DFT results

crystal	symmetry	case	method	remark	result
TaW2B6	P6/mmm, no. 191	-	revTPSS	-	density of states within about 0.2 eV of the Fermi energy 0.438 states/eV per atom
Ru2B3	P63/mmc	-0.5% biaxial strain in the (0001) plane	GGA-PBEsol	-	density of states within about 0.2 eV of the Fermi energy 0.205 states/eV per atom; E(ε) − E(0) 0.900 meV per atom; ⟨σ∥⟩ (tension positive) -3.265 GPa
TiGeSi	F222, no. 22	-3% uniaxial strain along [001]	r²SCAN	-	density of states within about 0.2 eV of the Fermi energy 0.306 states/eV per atom
Fe3Pd4Pt	I4/mmm, no. 139	-	LDA	-	density of states within about 0.2 eV of the Fermi energy 0.868 states/eV per atom; spin polarisation of the electronic states near the Fermi level -53.12 %; largest atomic spin magnetic moment 3.033 μB
BaFe2PAs	I4mm, no. 107	-1.5% biaxial strain in the (110) plane	GGA-PBEsol	-	density of states within about 0.2 eV of the Fermi energy 0.552 states/eV per atom; E(ε) − E(0) 5.115 meV per atom; ⟨σ∥⟩ (tension positive) -3.080 GPa
Cr2VAs2I2	C2/m	+2% biaxial strain in the (001) plane	GGA-PBEsol	-	density of states within about 0.2 eV of the Fermi energy 0.403 states/eV per atom; spin polarisation of the electronic states near the Fermi level 75.58 %; largest atomic spin magnetic moment 2.974 μB; E(ε) − E(0) 3.836 meV per atom; ⟨σ∥⟩ (tension positive) 1.190 GPa
In2GaTe2Se	P3m1, no. 156	-	GGA-PBEsol	-	density of states within about 0.2 eV of the Fermi energy 0.389 states/eV per atom
RuCoPtNi	Pmmm, no. 47	-	WC	-	density of states within about 0.2 eV of the Fermi energy 1.611 states/eV per atom; mean Fermi velocity ⟨vF⟩ 2.724 10⁵ m/s; spin polarisation of the electronic states near the Fermi level -10.01 %; largest atomic spin magnetic moment 1.333 μB
InAlPSb	Pmm2, no. 25	at 1 GPa	revTPSS	-	density of states within about 0.2 eV of the Fermi energy 0.360 states/eV per atom; mean Fermi velocity ⟨vF⟩ 9.517 10⁵ m/s
fluorite-type nickel disilicide	-	at 1.5 GPa	GGA-PBEsol	-	density of states within about 0.2 eV of the Fermi energy 0.292 states/eV per atom; mean Fermi velocity ⟨vF⟩ 6.595 10⁵ m/s
CrZrCN	P4/mmm	-	LDA	-	density of states within about 0.2 eV of the Fermi energy 0.657 states/eV per atom; mean Fermi velocity ⟨vF⟩ 3.161 10⁵ m/s; spin polarisation of the electronic states near the Fermi level 41.63 %; largest atomic spin magnetic moment 1.770 μB
MoVS4	-	sheet, +2% uniaxial strain in its plane, at right angles to a shortest lattice vector, other dimensions held	r²SCAN	-	density of states within about 0.2 eV of the Fermi energy 0.445 states/eV per atom; E(ε) − E(0) 4.091 meV per atom; uniaxial stress (tension positive) 2.294 N/m
MnFeGaAs	P21, no. 4	+2.25% biaxial strain in the (010) plane	GGA-PBE	-	density of states within about 0.2 eV of the Fermi energy 0.638 states/eV per atom; spin polarisation of the electronic states near the Fermi level -56.37 %; largest atomic spin magnetic moment 1.961 μB
Cd2Pd	I4/mmm, no. 139	-	rev-vdW-DF2	-	density of states within about 0.2 eV of the Fermi energy 0.361 states/eV per atom; mean Fermi velocity ⟨vF⟩ 9.650 10⁵ m/s
ScGaN2	P4/mmm, no. 123	-	LDA	doubtful	density of states within about 0.2 eV of the Fermi energy 0.028 states/eV per atom
MnFe3	P4/mmm, no. 123	-	GGA-PBE	-	density of states within about 0.2 eV of the Fermi energy 0.895 states/eV per atom; mean Fermi velocity ⟨vF⟩ 2.717 10⁵ m/s; spin polarisation of the electronic states near the Fermi level 40.30 %; largest atomic spin magnetic moment 2.389 μB